Simulation summary

formula & functional & remark & ΔE$_{ads}$ for the last O atoms to adsorb [eV] & adsorption energy averaged over all adsorbed O atoms [eV] \\
\hline
atomic oxygen on the Zr(0001) surface following a 3 L O$_2$ exposure at 350 K & PET-MAD (a learned potential) & - & -6.76 & -6.94 \\
atomic oxygen on the Pt(111) surface following a 1000 L O$_2$ exposure at 350 K & the mean of r2SCAN and BEEF-vdW & a saddle wasn't confirmed & -1.08 & -1.07 \\
oxygen on W(110), after 10 L of O2 at 450 K & BEEF-vdW (VASP) & - & -3.60 & -3.87 \\
atomic oxygen on the Ru(0001) surface following a 30 L O$_2$ exposure at 400 K & r2SCAN (VASP, hop ceiling: 20) & - & -2.40 & -2.75 \\
oxygen on the Ru(0001)-supported Pt monolayer following 3 L O$_2$ exposure at 400 K & the mean of r2SCAN and BEEF-vdW & - & -0.368 & -0.309 \\
atomic oxygen on the Rh(111) surface following a 30 L O$_2$ exposure at 300 K & the mean of r2SCAN and BEEF-vdW & - & -1.39 & -1.84 \\